DFT results

Crystal	Case	Theory	Remark	ε(+/-) − E_v [eV]
monoclinic hafnia	complex formed by Ba on the Hf site and a Li interstitial defect (Ba_{Hf}–Liᵢ)	PBE0	the host may rearrange around Ba_Hf–Li_i(+1)	1.77